First-principles data

We ran PBEsol on Mg5Pd4Co (P4/mmm) and found that its DOS near E_F (about ±0.2 eV) is 0.461 states/eV per atom.
We ran PBEsol on CsRb3Gd4Te8 (R-3m) and found that its single-crystal elastic constant C33 is 49.80 GPa, its single-crystal elastic constant C44 is 19.33 GPa, its maximum site-projected spin moment is 6.956 μ_B, its ν_VRH is 0.260, its polycrystalline longitudinal elastic wave velocity v_l is 2.978 km/s and its isotropic aggregate V_S is 1.697 km/s.
When Ag8Ni (I4/mmm) is calculated with EAM (force field), the average volume per atom is 16.6 Å³/atom.
We ran r2SCAN+D3(BJ)-ATM on Zr3Ti3CN2 (P31m) and found that its average volume per atom is 14.5 Å³/atom.